* clean (001)-oriented monoclinic HfO₂ surface, O atom (in C4H10AlO; bonded to C and Al, and to Hf of the surface) of reacted AlMe2(OiPr) (split into C4H10AlO (on Hf and O) and CH3 (on Hf)), areal coverage of 0.95 per square nanometer: r²SCAN+rVV10 (remark: the surface is metastable, as it has a lower form; other products may be lower) length of the O–C bond 1.49 Å, length of the O–Al bond 1.81 Å, interatomic distance of the O-Hf bond (adsorbate to substrate) 2.27 Å, vertical distance above the highest heavy atom of the adsorbate-free surface 1.0 Å